compound, symmetry, method, computed E_g^dir [eV]
monoclinic KNaYScTe₄, "P2/m, #10", PBEsol, 0.800